Within GGA-PBEsol, neutral Al<sub>Mg</sub> (8-fold site) in AlSc<sub>5</sub>Mg<sub>4</sub> [P4/mmm] (40-site supercell) is found to have an electronic density of states near the Fermi level (within about 0.4 eV) of 0.938 states/eV per atom.

Within HSE12s, Ta substituting for Ti in Ti2W [P-3m1] (1 in 36) (remark: doubtful: the cells may differ in a second way, such as a distortion that only some of them made, so their differences needn't come from the stated change) is found to have an electronic density of states near the Fermi level (within about 0.4 eV) of 1.076 states/eV per atom.

Neutral v<sub>Y</sub> in GaY<sub>2</sub>Si<sub>2</sub> [P4/mbm] (30-site supercell) was studied in r2SCAN meta-GGA, where its electronic density of states near the Fermi level (within about 0.4 eV) equals 0.364 states/eV per atom.

the AlGeO<sub>3</sub>(11-20) surface [P-31m] (9.7 Å thick) was studied in GGA-PBEsol, where its electron affinity (EA) equals 5.28 eV.

ordered Tl<sub>2</sub>CSe<sub>2.5</sub>S<sub>0.5</sub> [P1] was studied in mBEEF (remark: doubtful: it includes the strain energy of another functional's geometry), where its enthalpy of mixing ΔH<sub>mix</sub> from the C2/c end members Tl<sub>2</sub>CS<sub>3</sub> and Tl<sub>2</sub>CSe<sub>3</sub> equals -2.193 meV/atom.

Within r2SCAN meta-GGA, PtCo<sub>3</sub>Fe [P2<sub>1</sub>/m] is found to have a ΔH<sub>f</sub> of -0.09 eV per atom.

Within rev-vdW-DF2, Sn<sub>Cu</sub> in tetragonal copper cadmium germanium selenide (substituted fraction x = 1/8) is found to have a calculated highest occupied to lowest unoccupied eigenvalue gap of 0.000 eV.

Cs<sub>Ba</sub> in scheelite-type barium tungsten oxide (substituted fraction x = 1/4) was studied in GGA-PBEsol, where its net spin magnetization integrated over the cell equals 1 μ_B and its maximum local spin moment equals 0.092 μ_B.

Neutral v<sub>Ga</sub> in ordered Ga<sub>0.5</sub>Al<sub>1.5</sub>NAs [Pm] (32-site supercell) was studied in HSE06 hybrid DFT, where its electronic density of states near the Fermi level (within about 0.4 eV) equals 0.151 states/eV per atom.

Within HSE06 hybrid DFT, neutral H<sub>i</sub> in ordered In<sub>0.375</sub>Ga<sub>0.5</sub>Al<sub>0.125</sub>As [Amm2] (32-site supercell) is found to have a calculated largest energy gap near the Fermi level of 0.678 eV and a calculated highest occupied to lowest unoccupied eigenvalue gap of 0.000 eV.

Measurements on AgCl (Fm-3m) find an ionisation energy of 6 eV (photoemission threshold). The (100) surface plane of silver monochloride (AgCl) [P4<sub>2</sub>/mnm] (10.6 Å thick) was studied in GGA-PBEsol, where its ionization potential equals 6.08 eV.

Within r2SCAN meta-GGA, neutral v<sub>Al</sub> (site 5 of 7) in Al<sub>7</sub>P<sub>2</sub>As<sub>5</sub> [Cm] (42-site supercell) is found to have an average nearest-neighbor outward relaxation at the defect site of -0.092 Å and a largest displacement of a host atom of 0.217 Å.

Within WC, the GaPd<sub>2</sub>Y(001) surface [Pnma] (8.3 Å thick) is found to have an electronic density of states near the Fermi level (within about 0.2 eV) of 0.520 states/eV per atom.

ScCaSb [P4/nmm] was studied in HSE12s, where its electronic density of states near the Fermi level (within about 0.4 eV) equals 0.529 states/eV per atom.

ordered Ba<sub>0.5</sub>Sr<sub>0.5</sub>Sn<sub>0.5</sub>Ge<sub>0.5</sub>N<sub>2</sub> [I-4] was studied in HSE06 hybrid DFT, where its hole conductivity effective mass (directional harmonic mean) equals 1.010 m0 and its enthalpy of mixing ΔH<sub>mix</sub> from the I-4 end members BaSrSn<sub>2</sub>N<sub>4</sub> and BaSrGe<sub>2</sub>N<sub>4</sub> equals 17.11 meV/atom.

Within r2SCAN meta-GGA, a film with its surfaces parallel to the (101) planes of WTi<sub>2</sub>Si<sub>2</sub> (approximately 11 Å thick, indexed in the ordered unit cell, with Nb on the outermost Ti sites) is found to have an electronic density of states near the Fermi level (within about 0.2 eV) of 0.445 states/eV per atom.